Relaxed structures from a DFT study of Hf on Ga's site next to Zn on Ga's site in Ga2O3 (C2/m)

They can include metastable forms and reference structures, such as a clean host or a free molecule. Learned potentials proposed many of the starting structures, and made any amorphous part.

A periodic cell (Ga66HfO102Zn, charge +1, net moment 1 μB), relaxed in HSE06:
170
Lattice="-3.3664 -4.563 -11.2802 -1.3865 -12.168 5.6401 -10.8923 6.084 -5.6401" pbc="T T T"
Ga -13.555 1.517 -15.255
O -13.106 -4.566 -13.487
O -13.12 -1.514 -13.488
O -13.094 1.528 -13.481
Ga -10.226 -3.029 -12.921
Ga -10.201 -0.007 -12.938
O -9.216 -1.529 -12.636
O -9.263 -4.559 -12.431
Ga -13.456 -6.093 -12.343
Ga -13.455 -3.035 -12.346
Ga -13.432 0.01 -12.325
O -5.361 -4.535 -11.653
O -11.586 -3.029 -11.654
O -11.574 -6.077 -11.646
O -11.548 -0.001 -11.644
O -7.363 -6.085 -11.013
O -13.596 -7.601 -10.921
O -13.644 -4.558 -10.928
O -7.429 -3.037 -10.92
O -13.609 -1.516 -10.916
Ga -11.809 -4.552 -10.283
Ga -11.728 -10.669 -10.24
Ga -11.704 -7.62 -10.234
Ga -5.563 -6.088 -10.238
Ga -5.536 -3.046 -10.237
Ga -11.717 -1.509 -10.238
Ga -11.723 1.525 -10.227
O -9.796 -4.48 -10.12
O -9.847 -7.674 -9.86
O -3.655 -6.085 -9.911
O -9.794 -1.498 -9.917
O -9.805 1.531 -9.915
Ga -8.842 -9.171 -9.71
Zn -8.75 -6.119 -9.713
Ga -8.745 -2.969 -9.638
Ga -8.813 0.024 -9.615
O -12.059 -12.186 -9.068
O -12.109 -9.154 -9.091
O -5.92 -7.605 -9.064
O -12.042 -6.053 -9.107
O -5.895 -4.56 -9.081
O -12.017 -3.049 -9.089
O -5.916 -1.529 -9.077
O -12.051 0.001 -9.075
O -12.044 3.047 -9.072
O -8.357 -12.208 -7.85
O -8.349 -9.219 -7.912
O -8.368 -3.012 -7.862
O -8.343 -5.97 -7.841
O -8.34 0.013 -7.845
Ga -5.462 -10.652 -7.305
Ga -11.678 -9.165 -7.325
Ga -5.385 -7.598 -7.31
Ga -11.666 -6.042 -7.326
Ga -5.459 -4.556 -7.303
Ga -11.595 -3.029 -7.302
Ga -5.46 -1.519 -7.302
Ga -11.594 0.005 -7.299
Ga -11.576 3.036 -7.3
O -10.598 -4.561 -7.065
O -4.471 -12.168 -7.015
O -10.609 -10.639 -7.019
O -4.462 -9.14 -7.011
O -10.72 -7.606 -7.039
O -4.451 -6.063 -7.005
O -4.469 -3.036 -7.012
O -10.603 -1.515 -7.014
O -10.589 1.515 -7.017
O -10.585 4.556 -7.022
Hf -8.703 -7.589 -6.772
Ga -8.681 -13.721 -6.69
Ga -8.696 -10.723 -6.681
Ga -8.687 -4.489 -6.67
Ga -2.562 -3.038 -6.687
Ga -8.695 -1.489 -6.681
Ga -8.685 1.527 -6.678
O -6.792 -13.689 -6.009
O -6.811 -10.645 -6.007
O -12.958 -9.132 -5.992
O -6.737 -7.609 -6.001
O -12.952 -6.069 -6
O -6.801 -4.553 -5.995
O -6.804 -1.522 -6
O -6.798 1.515 -5.99
O -8.853 -12.174 -5.274
O -2.711 -4.561 -5.276
O -8.852 -3.029 -5.278
O -2.711 -1.516 -5.285
O -8.851 -0.003 -5.269
O -8.845 3.029 -5.269
O -8.851 -9.147 -5.249
O -8.851 -6.065 -5.229
Ga -6.957 -12.183 -4.59
Ga -6.943 -9.146 -4.56
Ga -13.103 -7.604 -4.589
Ga -6.939 -6.057 -4.553
Ga -6.95 -3.03 -4.585
Ga -6.964 -0.001 -4.593
Ga -6.959 3.032 -4.585
O -5.024 -15.207 -4.266
O -5.049 -12.179 -4.267
O -5.045 -9.127 -4.264
O -11.176 -7.601 -4.291
O -5.04 -6.079 -4.263
O -11.184 -4.557 -4.295
O -5.045 -3.046 -4.279
O -11.189 -1.521 -4.274
O -11.186 1.521 -4.265
O -5.061 -0.006 -4.247
Ga -4.039 -13.689 -3.979
Ga -4.078 -10.654 -3.972
Ga -10.21 -9.125 -3.956
Ga -4.056 -7.603 -3.981
Ga -10.216 -6.072 -3.95
Ga -4.05 -4.559 -3.981
Ga -10.204 -3.038 -3.981
Ga -4.061 -1.525 -4.006
Ga -10.205 -0.001 -3.979
Ga -10.197 3.041 -3.986
O -7.289 -10.661 -3.426
O -7.287 -7.603 -3.438
O -7.291 -4.543 -3.422
O -7.272 -1.509 -3.412
O -7.282 1.503 -3.412
O -3.583 -13.682 -2.203
O -3.594 -10.65 -2.205
O -9.725 -9.126 -2.197
O -3.593 -7.608 -2.209
O -9.732 -6.084 -2.196
O -3.591 -4.557 -2.211
O -9.73 -3.042 -2.214
O -3.6 -1.514 -2.243
O -3.633 1.487 -2.201
Ga -6.838 -7.603 -1.654
Ga -6.842 -10.648 -1.647
Ga -6.83 -4.558 -1.648
Ga -6.853 -1.538 -1.633
O -5.858 -12.17 -1.359
O -5.852 -9.127 -1.374
O -5.845 -6.083 -1.375
O -11.968 -4.553 -1.383
O -5.844 -3.037 -1.347
Ga -3.925 -6.082 -1.059
Ga -3.907 -3.029 -1.06
Ga -3.948 -12.167 -1.042
Ga -3.938 -9.124 -1.047
Ga -10.068 -7.607 -1.037
Ga -10.064 -4.56 -1.043
Ga -3.867 -0.031 -1.038
O -2.045 -9.129 -0.37
O -8.185 -7.617 -0.363
O -2.043 -6.092 -0.366
O -8.187 -4.574 -0.369
O -2.014 -3.071 -0.366
O -4.089 -4.573 0.344
O -4.105 -10.648 0.365
O -4.098 -7.612 0.359
O -10.241 -6.1 0.359
Ga -2.214 -10.642 1.045
Ga -2.211 -7.604 1.043
Ga -2.206 -4.564 1.042
O -6.436 -9.145 1.372
O -6.454 -6.133 1.355
Ga -5.447 -10.661 1.656
Ga -5.441 -7.632 1.651
O -2.526 -12.166 2.203
O -2.55 -9.128 2.202
O -2.545 -6.085 2.2
Ga -2.049 -12.166 3.974
Ga -2.083 -9.129 3.975

A periodic cell (Ga66HfO102Zn), relaxed in HSE06:
170
Lattice="-3.3664 -4.563 -11.2802 -1.3865 -12.168 5.6401 -10.8923 6.084 -5.6401" pbc="T T T"
Ga -13.547 1.519 -15.254
O -13.096 -4.569 -13.489
O -13.105 -1.52 -13.483
O -13.076 1.531 -13.481
Ga -10.203 -3.049 -12.94
Ga -10.208 -0.005 -12.948
O -9.22 -4.574 -12.651
O -9.223 -1.529 -12.655
Ga -13.453 -6.086 -12.335
Ga -13.432 -3.047 -12.331
Ga -13.42 0.007 -12.324
O -11.554 -6.09 -11.653
O -5.403 -4.577 -11.64
O -11.554 -3.046 -11.648
O -11.552 -0.008 -11.638
O -13.613 -7.605 -10.928
O -7.458 -6.091 -10.929
O -13.608 -4.567 -10.924
O -7.462 -3.072 -10.914
O -13.602 -1.521 -10.92
Ga -11.727 -7.601 -10.259
Ga -11.727 -4.551 -10.25
Ga -11.717 -10.665 -10.245
Ga -5.558 -6.081 -10.239
Ga -5.564 -3.044 -10.235
Ga -11.717 -1.516 -10.233
Ga -11.705 1.519 -10.23
O -9.809 -7.599 -9.903
O -3.645 -6.083 -9.906
O -9.817 -4.544 -9.927
O -9.813 -1.521 -9.904
O -9.79 1.515 -9.913
Ga -8.829 -9.15 -9.721
Ga -8.828 -6.058 -9.688
Ga -8.811 -3.031 -9.631
Ga -8.798 -0.01 -9.627
O -12.068 -12.183 -9.086
O -12.083 -9.126 -9.119
O -5.892 -7.595 -9.071
O -12.072 -6.075 -9.101
O -5.902 -4.568 -9.076
O -12.065 -3.039 -9.078
O -5.889 -1.537 -9.065
O -12.055 0.004 -9.073
O -12.037 3.042 -9.07
O -8.286 -9.11 -7.981
O -8.278 -12.3 -7.901
O -8.37 -6.002 -7.898
O -8.361 -3.016 -7.852
O -8.36 0.009 -7.843
Ga -5.458 -13.692 -7.301
Ga -5.468 -10.649 -7.28
Ga -11.698 -9.166 -7.337
Ga -5.372 -7.598 -7.312
Ga -11.674 -6.05 -7.325
Ga -5.45 -4.558 -7.304
Ga -11.602 -3.033 -7.305
Ga -5.452 -1.521 -7.296
Ga -11.593 0.004 -7.3
Ga -11.587 3.043 -7.293
O -10.718 -7.61 -7.055
O -4.468 -12.171 -7.018
O -10.671 -10.631 -7.049
O -4.443 -9.138 -7.016
O -4.434 -6.06 -7.013
O -10.62 -4.568 -7.024
O -4.464 -3.042 -6.999
O -10.609 -1.519 -7.011
O -10.603 1.522 -7.008
O -10.598 4.564 -7.015
Ga -8.682 -13.705 -6.685
Zn -8.69 -10.744 -6.734
Hf -8.705 -7.65 -6.73
Ga -8.704 -4.497 -6.678
Ga -2.562 -3.039 -6.674
Ga -8.695 -1.498 -6.689
Ga -8.692 1.522 -6.681
O -6.777 -13.722 -5.992
O -12.965 -9.118 -5.986
O -6.72 -7.573 -6.01
O -12.958 -6.074 -5.994
O -6.802 -4.56 -6.014
O -6.801 -1.523 -6.004
O -6.805 1.514 -5.996
O -6.746 -10.631 -5.939
O -8.85 -6.03 -5.256
O -2.704 -4.558 -5.276
O -8.858 -3.033 -5.28
O -2.719 -1.515 -5.267
O -8.855 -0.002 -5.275
O -8.85 3.038 -5.276
O -8.833 -12.275 -5.237
O -8.833 -9.045 -5.179
Ga -6.968 -12.175 -4.598
Ga -6.934 -9.171 -4.55
Ga -13.106 -7.603 -4.584
Ga -6.924 -6.065 -4.574
Ga -6.955 -3.033 -4.601
Ga -6.966 0 -4.59
Ga -6.966 3.031 -4.591
O -5.033 -15.22 -4.262
O -5.043 -12.177 -4.252
O -11.181 -7.597 -4.288
O -5.023 -6.075 -4.27
O -11.188 -4.558 -4.28
O -5.044 -3.042 -4.269
O -11.186 -1.517 -4.276
O -5.055 -0.003 -4.264
O -11.179 1.525 -4.269
O -5.026 -9.129 -4.249
Ga -4.056 -13.695 -3.975
Ga -4.051 -10.659 -3.976
Ga -4.045 -7.605 -3.98
Ga -10.209 -6.071 -3.964
Ga -4.042 -4.554 -3.984
Ga -10.207 -3.037 -3.981
Ga -4.064 -1.517 -3.978
Ga -10.2 0.001 -3.978
Ga -10.186 3.042 -3.979
Ga -10.215 -9.128 -3.948
O -7.306 -10.667 -3.403
O -7.252 -7.596 -3.441
O -7.285 -4.551 -3.44
O -7.302 -1.526 -3.44
O -7.31 1.512 -3.431
O -3.59 -13.689 -2.197
O -3.59 -10.654 -2.198
O -9.743 -9.123 -2.187
O -3.588 -7.605 -2.207
O -9.731 -6.084 -2.203
O -3.58 -4.561 -2.215
O -9.737 -3.044 -2.212
O -3.591 -1.527 -2.209
O -3.599 1.49 -2.202
Ga -6.827 -7.6 -1.656
Ga -6.835 -4.559 -1.666
Ga -6.844 -1.526 -1.668
Ga -6.837 -10.649 -1.637
O -5.853 -12.171 -1.351
O -5.845 -9.126 -1.374
O -5.84 -6.075 -1.375
O -11.986 -4.565 -1.378
O -5.846 -3.04 -1.365
Ga -3.92 -6.086 -1.059
Ga -3.921 -3.045 -1.062
Ga -3.951 -12.167 -1.035
Ga -3.932 -9.126 -1.046
Ga -10.074 -7.603 -1.039
Ga -10.078 -4.561 -1.049
Ga -3.933 -0.009 -1.047
O -2.047 -9.127 -0.367
O -8.182 -7.606 -0.374
O -2.04 -6.08 -0.361
O -8.18 -4.561 -0.376
O -2.038 -3.039 -0.36
O -4.085 -4.56 0.329
O -4.105 -10.643 0.372
O -4.095 -7.602 0.353
O -10.237 -6.091 0.354
Ga -2.215 -10.643 1.049
Ga -2.212 -7.601 1.054
Ga -2.201 -4.563 1.053
O -6.447 -9.146 1.345
O -6.439 -6.114 1.352
Ga -5.45 -10.652 1.669
Ga -5.439 -7.639 1.656
O -2.539 -12.168 2.208
O -2.524 -9.13 2.199
O -2.531 -6.078 2.211
Ga -2.084 -12.168 3.984

A periodic cell (Ga66HfO102Zn, charge +1, net moment 1 μB), relaxed in DD-r2SCAN (26.5% exact exchange):
170
Lattice="-3.3153 -4.5262 -11.2031 -1.3831 -12.0698 5.6015 -10.7797 6.0349 -5.6015" pbc="T T T"
Ga -13.396 1.506 -15.15
O -12.95 -4.528 -13.393
O -12.961 -1.501 -13.396
O -12.937 1.517 -13.39
Ga -10.087 -0.011 -12.852
Ga -10.095 -3.02 -12.836
O -9.105 -1.518 -12.553
O -9.135 -4.525 -12.384
Ga -13.305 -6.043 -12.258
Ga -13.301 -3.009 -12.261
Ga -13.281 0.011 -12.24
O -11.432 -6.018 -11.556
O -5.296 -4.497 -11.571
O -11.441 -3.016 -11.563
O -11.414 -0.003 -11.56
O -13.451 -7.535 -10.851
O -7.279 -6.035 -10.945
O -13.51 -4.521 -10.859
O -7.349 -3.015 -10.849
O -13.461 -1.507 -10.848
Ga -11.602 -10.581 -10.172
Ga -11.576 -7.555 -10.166
Ga -5.495 -6.035 -10.174
Ga -11.705 -4.514 -10.209
Ga -5.467 -3.024 -10.174
Ga -11.585 -1.499 -10.17
Ga -11.597 1.513 -10.158
O -9.695 -4.439 -9.939
O -9.737 -7.611 -9.779
O -3.607 -6.034 -9.839
O -9.681 -1.486 -9.84
O -9.699 1.523 -9.846
Ga -8.736 -9.099 -9.644
Zn -8.623 -6.085 -9.637
Ga -8.609 -2.918 -9.547
Ga -8.709 0.031 -9.547
O -11.939 -12.085 -9.007
O -11.987 -9.077 -9.032
O -5.86 -7.539 -9.002
O -11.93 -6.004 -9.044
O -5.834 -4.521 -9.02
O -11.907 -3.021 -9.024
O -5.862 -1.521 -9.016
O -11.927 0 -9.013
O -11.921 3.023 -9.011
O -8.245 -9.152 -7.861
O -8.256 -12.108 -7.798
O -8.23 -5.911 -7.783
O -8.253 -2.98 -7.789
O -8.241 0.015 -7.79
Ga -5.403 -10.565 -7.255
Ga -11.565 -9.093 -7.278
Ga -5.325 -7.534 -7.261
Ga -11.554 -5.991 -7.277
Ga -5.402 -4.518 -7.254
Ga -11.48 -3.001 -7.252
Ga -5.405 -1.507 -7.254
Ga -11.46 3.014 -7.251
Ga -11.476 0.007 -7.25
O -4.415 -12.07 -6.97
O -10.497 -10.553 -6.975
O -4.404 -9.065 -6.968
O -10.615 -7.543 -6.994
O -4.394 -6.011 -6.961
O -10.481 -4.522 -7.034
O -4.414 -3.01 -6.969
O -10.487 -1.501 -6.969
O -10.476 1.505 -6.972
O -10.473 4.523 -6.977
Hf -8.61 -7.528 -6.731
Ga -8.587 -13.61 -6.648
Ga -8.602 -10.638 -6.636
Ga -8.592 -4.451 -6.613
Ga -2.526 -3.012 -6.64
Ga -8.6 -1.47 -6.624
Ga -8.59 1.518 -6.631
O -6.718 -13.579 -5.963
O -6.734 -10.56 -5.962
O -6.657 -7.547 -5.954
O -12.818 -6.017 -5.955
O -6.726 -1.505 -5.952
O -12.824 -9.058 -5.947
O -6.721 -4.515 -5.945
O -6.723 1.506 -5.946
O -2.679 -1.503 -5.254
O -8.765 -12.076 -5.242
O -8.762 -9.076 -5.218
O -8.762 -6.008 -5.198
O -2.679 -4.525 -5.244
O -8.763 -3.002 -5.24
O -8.762 0.001 -5.235
O -8.757 3.009 -5.239
Ga -6.889 -12.085 -4.559
Ga -12.973 -7.541 -4.559
Ga -6.89 0.001 -4.557
Ga -6.888 3.008 -4.554
Ga -6.873 -9.072 -4.53
Ga -6.865 -6.008 -4.522
Ga -6.878 -3.003 -4.55
O -11.065 -7.536 -4.261
O -11.073 -4.516 -4.267
O -4.971 -15.083 -4.235
O -5 -12.084 -4.235
O -4.994 -9.051 -4.232
O -4.984 -6.031 -4.231
O -4.991 -3.021 -4.246
O -11.078 -1.506 -4.241
O -5.004 -0.005 -4.221
O -11.076 1.511 -4.231
Ga -3.988 -13.578 -3.951
Ga -4.002 -7.543 -3.954
Ga -4 -4.522 -3.953
Ga -4.01 -1.511 -3.978
Ga -10.088 3.019 -3.958
Ga -4.038 -10.569 -3.943
Ga -10.103 -9.048 -3.929
Ga -10.109 -6.019 -3.922
Ga -10.097 -3.01 -3.949
Ga -10.097 0.003 -3.949
O -7.224 -10.575 -3.403
O -7.223 -7.54 -3.415
O -7.223 -4.506 -3.397
O -7.21 -1.498 -3.389
O -7.22 1.495 -3.391
O -3.536 -13.571 -2.188
O -3.549 -10.564 -2.192
O -9.622 -9.049 -2.183
O -3.546 -7.548 -2.194
O -9.629 -6.032 -2.181
O -3.542 -4.522 -2.197
O -9.626 -3.016 -2.196
O -3.54 -1.507 -2.233
O -3.574 1.48 -2.191
Ga -6.782 -10.561 -1.636
Ga -6.776 -7.54 -1.644
Ga -6.767 -4.518 -1.637
Ga -6.775 -1.513 -1.624
O -5.799 -12.072 -1.358
O -5.793 -9.052 -1.369
O -5.786 -6.032 -1.369
O -11.854 -4.516 -1.378
O -5.782 -3.012 -1.34
Ga -3.885 -6.033 -1.052
Ga -3.865 -3.005 -1.057
Ga -3.91 -12.068 -1.034
Ga -3.898 -9.051 -1.04
Ga -9.972 -7.543 -1.03
Ga -9.968 -4.522 -1.034
Ga -3.85 -0.032 -1.045
O -2.023 -9.055 -0.364
O -8.106 -7.553 -0.358
O -2.02 -6.042 -0.36
O -8.105 -4.533 -0.361
O -1.991 -3.045 -0.358
O -4.053 -4.536 0.337
O -4.07 -10.56 0.356
O -4.062 -7.549 0.352
O -10.149 -6.047 0.352
Ga -2.198 -10.554 1.038
Ga -2.193 -7.54 1.035
Ga -2.19 -4.524 1.035
O -6.398 -6.084 1.347
O -6.381 -9.07 1.364
Ga -5.393 -10.573 1.645
Ga -5.388 -7.57 1.639
O -2.514 -12.065 2.187
O -2.538 -9.051 2.187
O -2.532 -6.034 2.186
Ga -2.048 -12.066 3.946
Ga -2.077 -9.054 3.947

A periodic cell (Ga66HfO102Zn), relaxed in DD-r2SCAN (26.5% exact exchange):
170
Lattice="-3.3153 -4.5262 -11.2031 -1.3831 -12.0698 5.6015 -10.7797 6.0349 -5.6015" pbc="T T T"
Ga -13.387 1.506 -15.148
O -12.94 -4.533 -13.397
O -12.951 -1.508 -13.391
O -12.92 1.52 -13.388
Ga -10.089 -3.024 -12.852
Ga -10.093 -0.006 -12.859
O -9.109 -4.537 -12.567
O -9.11 -1.517 -12.571
Ga -13.303 -6.037 -12.249
Ga -13.283 -3.024 -12.246
Ga -13.27 0.006 -12.239
O -11.422 -6.041 -11.569
O -5.33 -4.54 -11.556
O -11.423 -3.021 -11.565
O -11.42 -0.008 -11.555
O -13.469 -7.544 -10.857
O -7.371 -6.042 -10.858
O -13.464 -4.53 -10.853
O -7.376 -3.048 -10.843
O -13.458 -1.509 -10.849
Ga -11.592 -10.58 -10.174
Ga -11.6 -7.54 -10.188
Ga -5.489 -6.032 -10.168
Ga -11.601 -4.514 -10.181
Ga -5.495 -3.019 -10.165
Ga -11.591 -1.504 -10.164
Ga -11.581 1.506 -10.16
O -9.71 -4.506 -9.857
O -9.701 -7.538 -9.827
O -3.595 -6.034 -9.835
O -9.706 -1.509 -9.833
O -9.685 1.502 -9.842
Ga -8.726 -9.079 -9.654
Ga -8.724 -6.007 -9.623
Ga -8.706 -3.006 -9.565
Ga -8.695 -0.01 -9.561
O -11.964 -9.053 -9.058
O -11.948 -12.085 -9.022
O -5.828 -7.534 -9.007
O -11.953 -6.025 -9.04
O -5.838 -4.531 -9.013
O -11.944 -3.015 -9.016
O -5.826 -1.525 -9.003
O -11.936 0.004 -9.01
O -11.917 3.017 -9.006
O -8.18 -9.047 -7.928
O -8.177 -12.201 -7.845
O -8.266 -5.947 -7.848
O -8.261 -2.99 -7.798
O -8.26 0.009 -7.79
Ga -5.4 -13.581 -7.252
Ga -11.586 -9.092 -7.288
Ga -5.31 -7.538 -7.261
Ga -11.561 -5.998 -7.276
Ga -5.392 -4.521 -7.254
Ga -11.485 -3.008 -7.256
Ga -11.476 0.004 -7.25
Ga -5.411 -10.564 -7.232
Ga -5.394 -1.509 -7.246
Ga -11.47 3.019 -7.243
O -4.412 -12.073 -6.974
O -10.559 -10.543 -7.004
O -4.387 -9.067 -6.971
O -10.613 -7.548 -7.011
O -4.378 -6.01 -6.967
O -10.507 -4.531 -6.979
O -4.408 -3.017 -6.953
O -10.494 -1.506 -6.966
O -10.489 1.509 -6.963
O -10.484 4.527 -6.97
Zn -8.597 -10.657 -6.682
Hf -8.612 -7.589 -6.69
Ga -8.586 -13.594 -6.637
Ga -8.609 -4.459 -6.632
Ga -2.526 -3.014 -6.626
Ga -8.6 -1.485 -6.643
Ga -8.597 1.509 -6.635
O -6.64 -7.513 -5.961
O -6.726 -4.523 -5.968
O -6.725 -1.51 -5.958
O -6.728 1.502 -5.951
O -6.7 -13.612 -5.946
O -6.667 -10.548 -5.894
O -12.831 -9.045 -5.939
O -12.824 -6.025 -5.947
O -8.744 -12.177 -5.205
O -8.759 -5.98 -5.223
O -2.673 -4.522 -5.243
O -8.768 -3.008 -5.247
O -2.687 -1.503 -5.234
O -8.766 -0.001 -5.243
O -8.76 3.013 -5.244
O -8.743 -8.982 -5.149
Ga -6.894 -12.077 -4.566
Ga -12.976 -7.542 -4.553
Ga -6.884 -3.008 -4.57
Ga -6.894 0.001 -4.559
Ga -6.894 3.007 -4.56
Ga -6.862 -9.097 -4.52
Ga -6.853 -6.016 -4.541
O -11.07 -7.537 -4.256
O -4.979 -15.098 -4.229
O -4.989 -12.079 -4.219
O -4.973 -9.055 -4.215
O -4.97 -6.026 -4.236
O -11.077 -4.522 -4.248
O -4.992 -3.017 -4.236
O -11.075 -1.505 -4.245
O -5.003 -0.002 -4.232
O -11.069 1.513 -4.237
Ga -3.995 -7.543 -3.952
Ga -3.992 -4.517 -3.955
Ga -10.098 -3.012 -3.953
Ga -10.093 0.001 -3.95
Ga -10.078 3.017 -3.951
Ga -4.005 -13.585 -3.946
Ga -4.001 -10.573 -3.948
Ga -10.108 -9.057 -3.922
Ga -10.101 -6.023 -3.936
Ga -4.015 -1.504 -3.95
O -7.238 -10.581 -3.379
O -7.187 -7.535 -3.416
O -7.218 -4.514 -3.415
O -7.235 -1.513 -3.416
O -7.244 1.5 -3.406
O -3.543 -13.579 -2.181
O -3.544 -10.569 -2.183
O -9.638 -9.05 -2.174
O -3.542 -7.544 -2.191
O -9.627 -6.035 -2.188
O -3.535 -4.524 -2.199
O -9.633 -3.02 -2.197
O -3.546 -1.515 -2.194
O -3.552 1.478 -2.187
Ga -6.773 -4.522 -1.655
Ga -6.782 -1.513 -1.657
Ga -6.775 -10.563 -1.626
Ga -6.765 -7.539 -1.644
O -5.786 -9.053 -1.366
O -5.781 -6.026 -1.368
O -11.868 -4.529 -1.372
O -5.787 -3.016 -1.356
O -5.793 -12.073 -1.344
Ga -3.88 -6.038 -1.05
Ga -3.881 -3.021 -1.054
Ga -3.911 -12.069 -1.026
Ga -3.892 -9.052 -1.038
Ga -9.976 -7.542 -1.032
Ga -9.979 -4.525 -1.04
Ga -3.892 -0.008 -1.039
O -2.024 -9.053 -0.361
O -8.103 -7.545 -0.367
O -2.018 -6.032 -0.355
O -8.099 -4.525 -0.368
O -2.015 -3.015 -0.353
O -4.06 -7.541 0.348
O -10.144 -6.042 0.348
O -4.049 -4.524 0.324
O -4.07 -10.557 0.366
Ga -2.197 -10.558 1.042
Ga -2.195 -7.54 1.046
Ga -2.184 -4.526 1.046
O -6.391 -9.071 1.34
O -6.384 -6.067 1.345
Ga -5.385 -7.576 1.646
Ga -5.397 -10.565 1.659
O -2.527 -12.07 2.194
O -2.512 -9.057 2.184
O -2.518 -6.03 2.195
Ga -2.076 -12.07 3.957

A periodic cell (Ga66HfO102Zn, charge +1, net moment 1 μB), relaxed in r2SCAN:
170
Lattice="-3.3555 -4.5596 -11.2827 -1.3864 -12.1589 5.6413 -10.8701 6.0794 -5.6413" pbc="T T T"
Ga -13.521 1.517 -15.257
O -13.056 -4.562 -13.489
O -13.071 -1.513 -13.49
O -13.047 1.529 -13.485
Ga -10.205 -3.025 -12.935
Ga -10.182 -0.005 -12.945
O -9.193 -1.526 -12.647
O -9.221 -4.558 -12.516
Ga -13.42 -6.086 -12.34
Ga -13.417 -3.034 -12.344
Ga -13.399 0.011 -12.329
O -11.547 -3.025 -11.651
O -11.535 -6.075 -11.641
O -5.348 -4.534 -11.645
O -11.518 0.003 -11.641
O -7.365 -6.079 -11.012
O -13.569 -7.595 -10.929
O -13.604 -4.554 -10.934
O -7.426 -3.04 -10.925
O -13.58 -1.514 -10.926
Ga -11.758 -4.548 -10.274
Ga -11.704 -10.658 -10.242
Ga -11.678 -7.613 -10.235
Ga -5.556 -6.083 -10.237
Ga -5.531 -3.042 -10.236
Ga -11.69 -1.504 -10.241
Ga -11.697 1.526 -10.228
O -9.8 -4.478 -10.06
O -3.649 -6.079 -9.906
O -9.777 -1.498 -9.911
O -9.783 1.53 -9.913
O -9.824 -7.656 -9.842
Ga -8.819 -9.156 -9.713
Zn -8.753 -6.075 -9.713
Ga -8.746 -2.987 -9.632
Ga -8.789 0.02 -9.613
O -12.05 -12.174 -9.072
O -12.098 -9.144 -9.093
O -5.921 -7.599 -9.063
O -12.048 -6.055 -9.106
O -5.897 -4.556 -9.082
O -12.025 -3.038 -9.086
O -5.916 -1.525 -9.078
O -12.044 0.005 -9.076
O -12.037 3.047 -9.073
O -8.312 -9.217 -7.918
O -8.325 -3.005 -7.859
O -8.322 -12.196 -7.85
O -8.297 -5.959 -7.85
O -8.305 0.015 -7.846
Ga -5.451 -10.644 -7.308
Ga -11.66 -9.157 -7.329
Ga -5.373 -7.592 -7.312
Ga -11.651 -6.038 -7.33
Ga -5.45 -4.552 -7.307
Ga -11.577 -3.024 -7.304
Ga -5.451 -1.517 -7.306
Ga -11.575 0.007 -7.304
Ga -11.559 3.037 -7.302
O -10.575 -4.557 -7.073
O -4.455 -12.159 -7.018
O -10.585 -10.629 -7.026
O -4.444 -9.134 -7.015
O -10.697 -7.598 -7.04
O -4.436 -6.057 -7.01
O -4.456 -3.033 -7.016
O -10.579 -1.512 -7.02
O -10.567 1.517 -7.023
O -10.563 4.555 -7.027
Hf -8.681 -7.583 -6.796
Ga -8.664 -13.708 -6.687
Ga -8.677 -10.712 -6.681
Ga -8.666 -4.484 -6.673
Ga -2.554 -3.035 -6.686
Ga -8.674 -1.487 -6.684
Ga -8.666 1.528 -6.682
O -6.776 -13.679 -6.001
O -6.791 -10.638 -6.003
O -12.928 -9.122 -5.985
O -6.718 -7.604 -5.997
O -12.923 -6.064 -5.992
O -6.781 -4.549 -5.99
O -6.784 -1.518 -5.995
O -6.78 1.516 -5.988
O -8.838 -12.166 -5.28
O -8.834 -9.139 -5.262
O -2.707 -4.555 -5.282
O -8.837 -3.026 -5.284
O -2.708 -1.513 -5.288
O -8.837 0 -5.277
O -8.831 3.031 -5.279
O -8.835 -6.059 -5.244
Ga -6.942 -12.171 -4.59
Ga -6.929 -9.138 -4.565
Ga -13.077 -7.596 -4.587
Ga -6.927 -6.056 -4.558
Ga -6.937 -3.029 -4.588
Ga -6.952 0.001 -4.595
Ga -6.946 3.034 -4.59
O -5.017 -15.194 -4.263
O -5.036 -12.167 -4.262
O -5.032 -9.121 -4.26
O -11.155 -7.595 -4.286
O -5.03 -6.075 -4.259
O -11.162 -4.552 -4.293
O -5.036 -3.042 -4.27
O -11.167 -1.519 -4.269
O -11.165 1.521 -4.26
O -5.052 -0.004 -4.236
Ga -4.025 -13.678 -3.976
Ga -4.054 -10.645 -3.971
Ga -10.181 -9.118 -3.958
Ga -4.04 -7.598 -3.979
Ga -10.187 -6.068 -3.952
Ga -4.036 -4.556 -3.978
Ga -10.177 -3.035 -3.976
Ga -4.046 -1.522 -3.999
Ga -10.178 0.001 -3.975
Ga -10.171 3.041 -3.984
O -7.291 -10.651 -3.429
O -7.289 -7.598 -3.44
O -7.294 -4.542 -3.425
O -7.283 -1.511 -3.419
O -7.293 1.508 -3.421
O -3.56 -13.671 -2.201
O -3.567 -10.642 -2.203
O -9.688 -9.117 -2.2
O -3.566 -7.603 -2.208
O -9.695 -6.078 -2.198
O -3.565 -4.554 -2.21
O -9.692 -3.039 -2.211
O -3.568 -1.515 -2.238
O -3.597 1.493 -2.201
Ga -6.834 -10.639 -1.652
Ga -6.829 -7.597 -1.658
Ga -6.823 -4.557 -1.654
Ga -6.844 -1.54 -1.645
O -5.845 -12.159 -1.36
O -5.838 -9.119 -1.378
O -5.831 -6.079 -1.38
O -11.945 -4.549 -1.389
O -5.831 -3.038 -1.352
Ga -3.916 -6.078 -1.059
Ga -3.902 -3.029 -1.056
Ga -3.939 -12.157 -1.041
Ga -3.929 -9.117 -1.047
Ga -10.05 -7.6 -1.041
Ga -10.045 -4.556 -1.043
Ga -3.864 -0.025 -1.038
O -2.038 -9.121 -0.361
O -8.167 -7.609 -0.359
O -2.036 -6.085 -0.359
O -8.166 -4.57 -0.361
O -2.01 -3.063 -0.356
O -4.084 -4.567 0.339
O -4.101 -10.638 0.36
O -4.093 -7.604 0.355
O -10.227 -6.092 0.353
Ga -2.211 -10.633 1.05
Ga -2.207 -7.597 1.045
Ga -2.203 -4.56 1.046
O -6.427 -9.135 1.378
O -6.444 -6.124 1.36
Ga -5.432 -10.648 1.662
Ga -5.427 -7.622 1.656
O -2.542 -12.155 2.206
O -2.562 -9.119 2.205
O -2.556 -6.08 2.202
Ga -2.056 -12.155 3.975
Ga -2.086 -9.121 3.977
